Simulation summary

r2SCAN meta-GGA gives NiMnO3 in R3c an atomic volume of 9.2 Å³/atom.

r2SCAN meta-GGA predicts that BaIr2 in P4332, cubic has an atomic volume of 25.6 Å³/atom.

r²SCAN+rVV10 predicts that Bi3O4 in P-1, triclinic has an atomic volume of 17.3 Å³/atom.

r2SCAN meta-GGA predicts that PtGe2O6 in P42/mnm (no spin) has an atomic volume of 9.8 Å³/atom.

r2SCAN meta-GGA predicts that VNi2Sn2 in P21/c, monoclinic has an atomic volume of 16.2 Å³/atom.

r2SCAN meta-GGA gives NiTi2V2N3 in Pmmn, orthorhombic an atomic volume of 10.1 Å³/atom.

r²SCAN+rVV10 predicts that Ga2RuOS2 in Pbcm, orthorhombic has an atomic volume of 15.2 Å³/atom.

r²SCAN+rVV10 predicts that Nd2Tb4O8(O2) in P2/m, monoclinic has an atomic volume of 13.9 Å³/atom.

r²SCAN+rVV10 predicts that Rh2GeS5 in P-1, triclinic has an atomic volume of 18.1 Å³/atom.

r2SCAN meta-GGA predicts that MnAl8B18 in R-3m, rhombohedral has an atomic volume of 8.4 Å³/atom.

r²SCAN+rVV10 gives Ag2Hg2GeO5 in P-4, tetragonal an atomic volume of 15.0 Å³/atom.

r2SCAN meta-GGA predicts that Fe2B7 in Pbam, orthorhombic has an atomic volume of 7.2 Å³/atom.